The (101̄0) surface of hexagonal close-packed Sn (11.7 Å film) was studied in HSE03+SOC, where its work function φ equals 4.2 eV. Experiment gives Sn (phase not stated) a work function of 4.42 eV (polycrystal, not well substantiated, contact potential difference). The (001) surface of AuHgS (No. 12) (12.9 Å film) was studied in EV93, where its work function φ equals 4.3 eV. Within MS1, the (100) surface of W2Mo8Cr (C2/m) (7.6 Å film) is found to have a work function φ of 4.2 eV. The (001) surface of GeSc (No. 62) (8.1 Å film) was studied in DFT (r2SCAN), where its work function φ equals 3.8 eV.